compound; symmetry; case; method; result
TaRu3Al2; P4/mmm; (110) surface, 6.5 Å film; PBEsol+DMFT; "largest lasting magnetic moment of any d shell in the paramagnetic regime 0.162 Bohr magnetons; largest instantaneous d-electron local moment 1.479 Bohr magnetons; m*/m_band 1.147"
cubic Co2GaGe; #225; (110) facet, slab thickness = 4.0 Å; PBEsol+DMFT; "largest lasting magnetic moment of any d shell in the paramagnetic regime 0.535 Bohr magnetons; largest instantaneous d-electron local moment 1.473 Bohr magnetons; m*/m_band 2.001"
orthorhombic Ti2NbGe6; #21; -; PBEsol+DMFT; "largest lasting magnetic moment of any d shell in the paramagnetic regime 0.087 Bohr magnetons; largest instantaneous d-electron local moment 1.729 Bohr magnetons; m*/m_band 1.103"
Sc2Ru3Co; R-3m; -; PBEsol+DMFT; "largest lasting magnetic moment of any d shell in the paramagnetic regime 0.398 Bohr magnetons; largest instantaneous d-electron local moment 1.534 Bohr magnetons"